Calculated properties

r²SCAN+rVV10//rev-vdW-DF2 gives Cl transfer from Al(CH3CH(CH2)CH3)2Cl* to the Al/Sc-terminated Al3Sc(111) surface to give Al(CH3CH(CH2)CH3)2* and Cl* (remark: the same calculation in rev-vdW-DF2 missed its lab check; no saddle, as the path falls straight to the products) a barrier along the proposed path, relative to the adsorbed reactant of 0.19 eV and a barrier along the proposed path, relative to the gas-phase reactant of -1.77 eV.
PBEsol predicts that Ce-doped monoclinic Hf0.5Zr0.5O2 (P21/c) with 3.12% of cation sites substituted (0 GPa, Zr16Hf15CeO64 quasirandom supercell, single configuration) has an orientationally averaged static dielectric constant, clamped cell of 19.9, a lowest principal clamped static permittivity ε^S of 16.4, an intermediate principal static κ at fixed strain of 20.6 and a highest principal static relative permittivity at constant strain of 22.7.
r2SCAN gives an Au dopant on a Hf site (AuHf) in monoclinic HfO2 [P2_1/c] (N↑ − N↓ equivalent to 0 μB at q = -1 and 1 μB at q = -2) (remark: such energies were too low in their lab check) a vertical emission energy for radiative electron capture at charge state -1 of 0.67 eV and a vertical optical transition energy for electron ionization at q = -2 of 3.08 eV.
RPBE//r²SCAN+rVV10 predicts that the etch step (*Si)SiF3 + HF(g) + H2O(g) → *SiH + H2O(g) + SiF4(g) (HF breaking the last Si-Si back bond, with H2O as the proton's relay; once the site has reacted with 2 HF) on Si(111) with a full layer of H, one on each top Si atom (surface area of 1.15 nm² per cell) (remark: not checked against measurements) has a coadsorption energy of the two molecules before reaction (negative = bound) of -0.27 eV, an overall reaction energy at the most favorable site found, separated reactants to separated products of -1.99 eV and a reaction energy to the adsorbed products, referenced to the separated reactants, excluding desorption of -0.91 eV.
r²SCAN+rVV10 gives a free-standing (001) film of 10 cation layers cut from rutile (P42/mnm) TiO2 (in-plane lattice relaxed, with areas as cut, bare) (remark: not checked against measurements) a lower principal in-plane strain from the bulk's lattice (positive if tensile) of -0.47 %, a higher principal in-plane strain from the bulk's lattice (positive if tensile) of -0.38 % and an energy gained by relaxing the in-plane lattice of 1.1 meV per cation.
transition-state theory on rev-vdW-DF2//r²SCAN+rVV10 predicts that the reaction [C4H9S]* + Ru(EtCp)2 → EtCp* + [C4H9S]Ru(EtCp) (Ru(EtCp)2 = bis(ethylcyclopentadienyl)ruthenium) at a full inhibitor layer of butanethiol (bound by BuSH + OH* → C4H9S* + H2O; 5.2 per nm²) on amorphous InGaZnO4 surface bearing 6.9 OH groups per nm² (in-plane cell area 1.16 nm², pressure of the gas 10 Pa) (remark: not checked against measurements; from a constrained structure, not a true saddle; one patch of a glass that a learned potential made; the final products' energy is unknown; the slab has a lower form; with estimated vibrations) has a log10 of the net rate per site in s⁻¹ at 150 °C, ignoring competing reactions of -34.5, a log10 of the net rate per site in s⁻¹ at 250 °C, ignoring competing reactions of -28.2 and a log10 of the net rate per site in s⁻¹ at 350 °C, ignoring competing reactions of -24.0.
PBE0-D3(BJ)//ωB97X-D3(BJ) gives the gas-phase dissociative ionization e⁻ + ZnHPh → ZnPh + H⁺ + 2 e⁻ (remark: not checked against measurements) a thermochemical threshold at 0 K of 16.85 eV.
PBEsol predicts that cubic Ag [Fm-3m] (sheared along [11-2] on (111), cell otherwise free to relax) has a shear component of the Cauchy stress at an imposed shear strain of 1.4% of 0.30 GPa, a shear component of the Cauchy stress at an imposed shear strain of 3.5% of 0.68 GPa, a shear component of the Cauchy stress at an imposed shear strain of 7% of 1.17 GPa, a shear component of the Cauchy stress at an imposed shear strain of 10.5% of 1.44 GPa, a shear component of the Cauchy stress at an imposed shear strain of 12.2% of 1.49 GPa and a shear component of the Cauchy stress at an imposed shear strain of 14% of 1.51 GPa.
ωB97M-V//ωB97X-D3(BJ) gives the gas-phase ion-pair formation e⁻ + SO2Cl → SO2⁺ + Cl⁻ + e⁻ (remark: not checked against measurements) a thermochemical threshold at 0 K of 9.21 eV.
r²SCAN+rVV10//rev-vdW-DF2 predicts that the reaction Ru(tmm)(CO)3* → Ru(tmm)(CO)2* + CO* on Ru(0001) precovered with 5.0 O per nm² (1.59 nm² cell, tmm: trimethylenemethane) (remark: the same calculation in rev-vdW-DF2 missed its lab check on clean surfaces' barriers) has a transition-state energy relative to the adsorbed reactant of 0.14 eV and an apparent activation barrier, referenced to the gas-phase reactant of -2.95 eV.
rev-vdW-DF2 predicts that the band of the N-H stretch of weakly hydrogen-bonded NH bonded to two Si (one mode per cell) at the reacting site before the step N-H* + SiMe2(NMe2)2 → N-SiMe(NMe2)2* + CH4 on β-Si3N4(0001) covered with NH2 (6.0 nm⁻²) and NH (6.0 nm⁻²) (in-plane cell area of 1.5 nm²) has a mean bond length ⟨r⟩ of the stretching bonds of 1.032 Å.
transition-state theory on optB88-vdW//r²SCAN+rVV10 (no better than guessing on published processes) predicts that the initial uptake of (tert-butyl)phosphine with no inhibitor on bare Si(100), with buckled dimers (p(2×2)) versus amorphous Si2N2O with 1.7 NH2, 3.4 OH and 3.4 NH per nm² (precursor pressure at the surface 10 Pa) (remark: r2SCAN+rVV10 missed its lab check on sticking probabilities; first steps on ideal surfaces, not a film's selectivity; one patch of a glass that a learned potential made; the limits are for a further step that takes 1 s or no time; the slab has a lower form; this approach missed its lab check on selectivity; uptake on bare Si may be too low) has a lower bound on log10 of the ratio of the uptake rate on bare Si to that on Si2N2O at 400 °C of 13.0, a lower bound on log10 of the ratio of the uptake rate on bare Si to that on Si2N2O at 500 °C of 9.8, a lower bound on log10 of the ratio of the uptake rate on bare Si to that on Si2N2O at 600 °C of 8.7, an upper bound on log₁₀[r_uptake(bare Si)/r_uptake(Si2N2O)] at T = 400 °C of 15.2, an upper bound on log₁₀[r_uptake(bare Si)/r_uptake(Si2N2O)] at T = 500 °C of 15.4 and an upper bound on log₁₀[r_uptake(bare Si)/r_uptake(Si2N2O)] at T = 600 °C of 14.2.
transition-state theory on optB88-vdW//r²SCAN+rVV10 predicts that the reaction O-H* + Ru(EtCp)2 → O-Ru(EtCp)* + EtCpH (Ru(EtCp)2 = bis(ethylcyclopentadienyl)ruthenium) at a full inhibitor layer of dichlorodimethylsilane (bound by SiMe2Cl2 + H* → SiC2H6Cl* + HCl; 2.8 per nm²), less one molecule per cell, on amorphous SiO2 with 4.1 OH per nm² (1.45 nm² cell, gas at 10 Pa) (remark: not checked against measurements; one patch of a glass that a learned potential made; the slab has a lower form; with estimated vibrations) has a log10 of the net rate per site in s⁻¹ at 150 °C, ignoring competing reactions of -19.5, a log10 of the net rate per site in s⁻¹ at 250 °C, ignoring competing reactions of -16.4 and a log10 of the net rate per site in s⁻¹ at 350 °C, ignoring competing reactions of -14.3.
r2SCAN gives a Ga atom (bonded to 5 O; 2.45 Å from the defect) at interstitial H (charge -1; as H on metal; nearest metals Ga at 1.6 Å, Ga at 2.5 Å, In at 2.7 Å, Ga at 2.9 Å and Ga at 3.4 Å) in amorphous oxide with a metal composition of In:Ga:Zn = 1:4:1 (remark: such values missed their lab check; a learned potential made the glass; usually not the lowest form at this charge) a C_Q(⁷¹Ga) of -19.3 MHz and a quadrupole asymmetry parameter η of 0.77.
r2SCAN predicts that the B-N pair (interstitial B and interstitial N) in cubic Al [Fm-3m] (supercell of 108 sites, d(B–N) = 1.52 Å, 3 host neighbors in common, CN(B–Al) = 6, CN(N–Al) = 4) (remark: not checked against measurements) has a pair binding energy (positive when binding is favorable) of -0.409 eV.
r²SCAN-D4//ωB97X-D3(BJ) predicts that the formation of WCl5 and CH3Cl from WCl6 and CH3 via gas-phase abstraction (remark: the same calculation in ωB97M-V missed its lab check on transition metals' reaction enthalpies; strong spin-orbit coupling is left out) has a reaction enthalpy ΔHr (298 K) of -88.4 kJ/mol.
rev-vdW-DF2 gives the reaction MoCl4* → MoCl3* + Cl* on Mo(110) precovered with 10.7 NH per nm² (1.12 nm² cell) (remark: this method missed its lab check on clean surfaces' barriers) an apparent activation barrier, referenced to the gas-phase reactant of -3.10 eV and a change in transition-state energy from the clean surface, with both energies relative to the gas of 2.48 eV.
r2SCAN predicts that N trapped at a vacancy of Ti in tetragonal Al3Ti [I4/mmm] (N coordinated by 4 Al and 1 Ti) has a ħω_min of the three N normal modes (frozen host) of 33 meV, a second-lowest of the three local vibrational mode energies of N (host atoms fixed) of 55 meV and an energy of the highest of the three local vibrational modes of N in a frozen host lattice of 78 meV.
r²SCAN + transition-state theory with r²SCAN vibrations predicts that the Hf vacancy (VHf) in orthorhombic HfSi [Pnma] (remark: this method missed its lab check on diffusion in compounds; a lower path may exist) has a log₁₀ of the defect's own diffusivity parallel to c (cm²/s, not multiplied by defect concentration) at 300 °C of -36.5.
r²SCAN on HSE06 geometries predicts that Cl on O's site next to a vacancy of O in monoclinic ZrO2 [P21/c] (charge -2, spin 1/2, on the O site with 4 Zr at a mean 2.21 Å and the O site with 3 Zr at a mean 2.09 Å, about C1 symmetry, nucleus: Cl with 3 Zr at 2.41 to 2.59 Å and 3 O at 2.67 to 2.73 Å, part of the defect, 4.38 Å from the atom with the most spin) has a ³⁵Cl quadrupole coupling constant of 7.97 MHz and a ∫(ρ↑ − ρ↓) dV over the atom's Voronoi cell of 0.010 electrons.
HISS predicts that O on P's site in zinc-blende GaP [F-43m] (net spin 0 μB at charge +1 and 1 μB at charge 0) (remark: this level is far from its measurements; such values missed their lab check) has a spectral width of the emission at T = 0 K (e⁻ capture, initial q = +1) of 0.14 eV and an emission bandwidth at 0 K for hole capture by a center of charge 0 of 0.24 eV.
harmonic transition-state theory on r²SCAN+rVV10//rev-vdW-DF2 gives SiH3SiH2SiH2(a) → SiH3SiH2(a) + SiH2(a), CoSi(100), Co/Si termination (remark: the same calculation in rev-vdW-DF2 missed its lab check on barriers; an adsorbate has partly split; only an estimate, as no saddle converged; the slab's lower magnetic state isn't used) a log10 of the forward rate constant in s⁻¹ at 200 °C of 6.3, a log10 of the forward rate constant in s⁻¹ at 300 °C of 7.5 and a log10 of the forward rate constant in s⁻¹ at 400 °C of 8.4.
optB88-vdW//rev-vdW-DF2 gives splitting of chemisorbed HCl into chlorine and hydrogen adatoms on Rh(111) pre-covered by chlorine at 4.0 atoms/nm² (in-plane cell area 1.01 nm²) (remark: the same calculation in rev-vdW-DF2 missed its lab check on clean surfaces' barriers; the saddle is mainly another motion than the bond's breaking; the clean surface's value is doubtful) a change in transition-state energy from the clean surface, with both energies relative to the gas of 0.04 eV.
HSE06 on r²SCAN+rVV10 geometries gives tetragonal (P42/nmc) Hf0.5Zr0.5O2 with S on 3.12% of the anion sites (0 GPa, Hf16Zr16O62S2 quasirandom supercell, single configuration) (remark: the same calculation in r2SCAN+rVV10 missed its lab check; the tetragonal cell is distorted, and is tetragonal only on average) an E − E_Pca2_1 of 45.2 meV per formula unit.